| crystal | symmetry | method | remark | enthalpy of mixing ΔH<sub>mix</sub> from the I4/m end members Hf<sub>5</sub>Sb<sub>4</sub> and Ta<sub>5</sub>Sb<sub>4</sub> [meV atom⁻¹] |
|---|---|---|---|---|
| Hf<sub>2</sub>Ta<sub>3</sub>Sb<sub>4</sub> | Cm | MS1 | doubtful: it includes the strain energy of another functional's geometry | 38.38 |